Computed values

r2SCAN predicts that W at the Σ17 (530)[001] symmetric tilt grain boundary in bcc Mo (one solute atom per 0.87 nm²) (remark: this method missed its lab check) has a segregation energy at the most stable site, relative to a substitutional site in bulk Mo (negative = favorable segregation) of 0.03 eV.
r2SCAN gives P-segregated Mo(110)/Ru(0001) coincidence interface (replacing one Mo atom 1.2 Å from the interface, one solute per 1.05 nm², 15:16 commensurate surface cells, twist angle 24.7°, in-plane strains of 3% and 0.9% in Ru) (remark: not checked against measurements; an idealized interface, with no sites tried inside the Ru) an E_seg relative to a substitutional site in bulk Mo (negative if bound) of -0.58 eV.
RPBE predicts that interfacial Nb at coincident Mo(110)/TiN(001) (one solute per 0.84 nm² of interface, lattice-matched at 12:10 surface cells with a 26.2° twist, mismatch strain of -1.9% and -4.1% taken up by TiN) (remark: not checked against measurements; an idealized interface, with no sites tried inside the TiN) has a segregation energy at the most stable site, relative to a substitutional site in bulk Mo (negative = favorable segregation) of -0.21 eV.
r2SCAN predicts that Ni at the Mo(110)/α-quartz SiO2(0001) coincidence interface with O-terminated SiO2 (one solute per 1.19 nm² of interface, lattice-matched at 17:6 surface cells with a 4.7° twist, mismatch strain of -0.9% and -4.3% taken up by SiO2) (remark: not checked against measurements; an idealized interface, with no sites tried inside the SiO2; the partner has distorted) has a segregation energy at the most stable site, relative to a substitutional site in bulk Mo (negative = favorable segregation) of -1.41 eV.